Calculated properties

Formula & Symmetry & System & Theory & Remark & Result \\
\hline
non-crystalline GeSe & - & reaction Ge-Se + H2 → Ge-H + H-Se of one molecule with one Ge-Se bond, at one 2.4 Å bond picked as typical, with the attacked Ge bonded to 2 Se and 2 Ge, and the leaving Se to 2 Ge at an angle of 96° to the bond, at the transition state & r²SCAN+rVV10 & a learned potential made the glass & partial charge of the attacked germanium from Bader analysis 0.55 e; q_Bader(leaving Se) -0.48 e; Bader effective charge of the attacking H atom from the molecule -0.28 e; net Bader charge on the transferring H 0.15 e \\
layered hexagonal (held flat) ZnO with S on 8.33% of the anion sites & - & stress-free, Zn48O44S4 cell & r2SCAN & not checked against measurements & energy above the wurtzite phase 159.9 meV per formula unit \\
N on O's site near the interface of amorphous Al2O3 on amorphous InGaZn4O7 & - & 0.8 Å into the amorphous Al2O3 from interface 1, at a site bonded to 2 Al + 1 Zn & r2SCAN & one site in one model; shallow levels aren't counted & stable charge state q for any E_F in the a-InGaZn4O7 gap 0.00 e \\
hydroxylated (0001)-oriented wurtzite ZnO surface with 5.6 × 10¹⁴ bridging OH/cm² & - & band of the Zn-O stretch of OH bonded to Hf and Zn (mixed with the Zn-O stretch of O bonded to Hf and Zn; one mode per cell) at the reacting site after the step O-H* + HfCl4 → O-HfCl3* + HCl, lateral cell size 1.1 nm² & rev-vdW-DF2 & such values missed their lab check in r2SCAN+rVV10; the slab has an unscreened polarization field; the product may have lower forms & harmonic vibrational frequency 425 cm-1 \\
bare (100)-oriented germanium surface with asymmetric dimers in a primitive (2×2) pattern & - & N atom (bonded to H and 2 C) of intact adsorbed pyrrole, 0.78 nm⁻² coverage & r²SCAN ΔSCF on r²SCAN+rVV10 geometries & not checked against measurements & initial-state part of the N 1s shift (relative to N bonded to H and 2 C in gaseous pyrrole) 1.64 eV \\
Tl_i in amorphous Al2O3 & - & averaged over cells with only the lowest-energy site of each counted & r2SCAN & not checked against measurements; a learned potential made the glass & (3+/+) charge transition level above the VBM 0.15 eV \\
diamond cubic Si & Fd-3m & Zn–Ni complex (Zn_{Si}–Ni_{i}), charge -1, spin 1/2, about Cs symmetry, nucleus: Si with 4 Si at 2.33 to 2.36 Å, 4.52 Å from the atom with the most spin, mean of 2 alike & HSE06 & - & site spin magnetisation (Voronoi-cell integration) 0.023 electrons; s-orbital spin population in the atom's PAW sphere 0.003 electrons; PAW-sphere p spin population of the atom 0.011 electrons \\
bixbyite In2O3 & - & Ga–vacancy complex (GaIn–VIn), on In bonded to 6 O at 2.19 Å on average and In bonded to 6 O at 2.19 Å on average, magnetization 1 μB per cell at charge -2 and 0 μB per cell at charge -3, not the lowest-energy form at charge -3 & r2SCAN & one charge is never the lowest (negative U); the host also self-traps holes; such barriers missed their lab check, and real ones can be far lower & activation barrier for capture of a hole at charge -3, Marcus model 0.13 eV \\
cubic HfN & Fm-3m & free-standing [100] NW (diameter 1.02 nm), 32 atoms/cell, cell formula Hf16N16 & r2SCAN & - & mean change in bond length after relaxation, relative to the as-cut structure -0.9 %; greatest width of the nanowire between atomic centres 9.3 Å \\
an O vacancy near the interface of amorphous SiO2 on monolayer MoS2 & - & 7.5 Å into the amorphous SiO2 from interface 1, at a site bonded to 2 Si & HSE06+D3(BJ) & one site in one model; one charge is only metastable; includes a wider rearrangement of the stack; not converged with the cell's size; this method missed its lab check & CTL (+2/0) referenced to the VBM of single-layer MoS2 -0.07 eV; E_C − ε(+2/0) for monolayer MoS2 2.19 eV; E(+2/0) − E_V, with E_V of amorphous SiO2 2.67 eV; E_CBM(a-SiO2) − ε(+2/0) 4.80 eV \\
trigonal Nb2N & P-31m & Y dissolved, rich limits from the elemental reference phases or the onset of spontaneous vacancy formation, neglecting secondary compound phases & r2SCAN & this method missed its lab check & equilibrium activation energy for diffusion by the Nb vacancy mechanism, relative to its most stable site (Nb-rich limit) 6.21 eV; equilibrium E_a for Nb-vacancy-assisted diffusion from the ground-state site, N-rich 4.63 eV \\
V_O defect in the interface region of a-HfO2 on a-SiO2, interface model 2 & - & 2.6 Å into the amorphous HfO2 from interface 1, total charge 0, reaction: the O vacancy + H2 → 2 H on its cations & HSE06 & one path at one site in one model; not checked against measurements & activation energy of the forward reaction 0.62 eV \\
reaction Ru(Me-amd)2(CO)2* → Ru(CH3NC(CH3)NCH2)(Me-amd)(CO)2* + H* on Ru(0001) precovered with 23.9 B per nm² & - & 1.59 nm² cell, Me-amd: N,N'-dimethylacetamidinate & harmonic transition-state theory on rev-vdW-DF2 & this method missed its lab check on clean surfaces' barriers; the saddle has no imaginary mode on a rigid slab; the surface itself rearranges; the search may have missed a lower arrangement of the layer; may be too fast, as any rise to the separated fragments isn't counted & common logarithm of the reaction probability per molecule striking the surface from the gas at 300 °C 0.0 \\
CdCl2 (top)/HfSe2 (bottom) bilayer with antiparallel alignment and AbC BaC stacking & - & bottom-up stacking notation, uppercase anions, strained into a commensurate 1×1 cell & optB86b-vdW & not checked against measurements; sensitive to the choice of valence shells & stacking energy ΔE_stack relative to the AbC AcB registry 8.05 meV per unit cell; interlayer gap Δz between the interfacial atomic planes 3.109 Å \\
FeF3 in its bulk form & R-3c & etch reaction FeF3(s) + 2 HCl(g) → FeFCl2(g) + 2 HF(g) & ωB97M-V//r²SCAN+rVV10 & only r2SCAN+rVV10 has a lab check's verdict & overall energy of reaction per atom etched 2.41 eV \\
wurtzite AlN with Y on 16.7% of the cation sites, with the dopants filling whole columns along c & - & stress-free, Al40Y8N48 cell, uniform polarization reversal through the layered hexagonal structure & PBEsol & not checked against measurements & ferroelectric switching barrier 252.4 meV per formula unit; E_reversed − E_initial (dopants fixed in place) -0.1 meV per formula unit \\
zinc-blende CdTe & F-43m & Au on Cd's site, charge -1, atom: Cd with 4 Te at 2.80 to 2.86 Å, 4.6 Å from the defect & r2SCAN & - & QTAIM atomic charge of Cd in the ground state 0.59 e; Bader charge difference Δq of Cd (defective minus pristine crystal) -0.01 e \\
amorphous In-Ga oxide (In:Ga = 1:5) & - & Ga atom (with a share of the trapped electrons; neighbours O at 1.84, 1.90 and 1.91 Å; nearest metal Ga at 2.47 Å; 1.73 Å from the defect) at an O vacancy (charge 0; the missing O was bonded to 3 Ga; nearest metals Ga at 1.4 Å, Ga at 1.7 Å, Ga at 2.1 Å, Ga at 3.1 Å and Ga at 3.6 Å) & LAK on r²SCAN geometries & such values missed their lab check; a learned potential made the glass; the sign means little, as η is near 1 & ⁷¹Ga NMR quadrupolar coupling parameter C_Q 21.6 MHz; η_Q 0.98 \\
Zr-N bond breaking by aqueous HCl etchant on surface-oxidized Zr nitride (surface cluster model Zr(OH)3-NHZr(OH)3) & - & 3 more waters included explicitly, 1 mol dm⁻³ etchant with its components already associated, metal first takes up the new ligand & ωB97M-V/C-PCM//B3LYP-D4 & this method missed its lab check; the change with temperature is unreliable; the metal has fewer neighbors than in many solids, so may react far more easily than its film; the metal may hold too few waters; ωB97M-V's barriers on metals are below measured ones; forms with a further bridge, which can be much lower, were left out & log10 of the pseudo-first-order Eyring rate constant per bond in s⁻¹ at 80 °C and 1 mol/L preassociated etchant 4.6 \\
wurtzite GaN & - & Sc–F complex (Sc_{Ga}–F_{i}), charge 0, spin 1/2, about Cs symmetry, nucleus: N with 4 Ga at 1.93 to 1.96 Å, 2.77 Å from the atom with the most spin & PBEsol on HSE06 geometries & this charge is never the stable one & ¹⁴N Fermi contact hyperfine constant 11.9 MHz; ¹⁴N anisotropic hyperfine constant b (A∥ = a + 2b) 4.78 MHz; ¹⁴N quadrupole coupling constant e²qQ/h 0.18 MHz; site spin magnetisation (Voronoi-cell integration) 0.092 electrons \\
bare MgO(100) & - & reaction Si2Cl6 → SiCl3* + SiCl3* (dissociative adsorption; SiCl3 = trichlorosilyl), 1.41 nm² cell & HSE06-D3(BJ)//r²SCAN+rVV10 & not checked against measurements; that state lies past the path's highest saddle & pre-reaction adsorption energy, negative when bound -2.37 eV \\
(110)-oriented rutile SnO2 with a bare surface & - & ligand transfer O* + CF4 → O-CF3* + F*, which hands F to a top Sn atom (originally bonded to 5 O), lateral cell area of 1.29 nm² & transition-state theory on RPBE//r²SCAN+rVV10 & not checked against measurements; sensitive to the slab's thickness & lg(r/s⁻¹) per free surface site at 150 °C, starting from the gas at a pressure of 1 Torr -24.1; lg(r/s⁻¹) per free surface site at 250 °C, starting from the gas at a pressure of 1 Torr -19.0; lg(r/s⁻¹) per free surface site at 350 °C, starting from the gas at a pressure of 1 Torr -15.6 \\
bare Mo(110) surface & - & band of the C-H stretch of CH3 bonded to C (the higher in wavenumber of 2 such; one mode per cell) at the reacting site before the step Et* → CH2=CH2* + H* (earlier: Et is adsorbed alone), lateral cell size 1.1 nm² & PBEsol & such values missed their lab check in r2SCAN+rVV10 & harmonic vibrational frequency 2978 cm-1 \\
H interstitial near the Si(001) interface with Al2O3 & - & 7.9 Å into the Si from interface 2, lower (001) face of Si against Al2O3, bonded to 2 Si at charge +1 and to 1 Si at charge -1 & HISS & one site in one model; its depth differs with its charge; the same calculation in HSE06 missed its lab check & U_eff = E(q+1) + E(q−1) − 2E(q) at q = 0 -0.15 eV \\